First-principles data

1. dimerized Si(100) (2×1) with a monolayer of Cl, one on each dimer atom, reacted HfF4 (turned into ClF4Hf (with Cl from the slab, on Si)), θ = 0.85 nm⁻²: r²SCAN on r²SCAN+rVV10 geometries (remark: other products may be lower) change in the vacuum energy level from the adsorbate-free to the adsorbate-covered surface 0.53 eV
2. amorphous SiO2 with 4.1 OH per nm², intact adsorbed imidazole, coverage 0.69 per nm²: r²SCAN on r²SCAN+rVV10 geometries (remark: one small patch, and a learned potential made the glass; the surface is metastable, as it has a lower form) change in the vacuum energy level from the adsorbate-free to the adsorbate-covered surface 0.11 eV
3. bare monoclinic HfO2(001), reacted AlMe3 (split into C2H6Al (on Hf and O) and CH3 (on Hf)), coverage 0.95 per nm²: r²SCAN on r²SCAN+rVV10 geometries (remark: the surface is metastable, as it has a lower form; other products may be lower) change in the vacuum energy level from the adsorbate-free to the adsorbate-covered surface -0.13 eV
4. clean GaN(10-10) surface, reacted SiMe3Cl (split into C2H6ClSi (on Ga and N) and CH3 (on Ga)), θ = 1.01 nm⁻²: r²SCAN on r²SCAN+rVV10 geometries (remark: other products may be lower) change in the vacuum energy level from the adsorbate-free to the adsorbate-covered surface -0.56 eV